{"compound": "AgGa(SeO₄)₂", "space_group": "C2/m", "method": "HSE", "calculated energy gap [eV]": 3.39}
{"compound": "K₅AgO₂S", "space_group": "P4/mmm", "method": "the Bethe-Salpeter equation for an X-ray absorption spectrum (on r2SCAN's bands)", "Bethe–Salpeter S 1s photoabsorption cross section at the lowest-energy peak [Mb]": 0.31}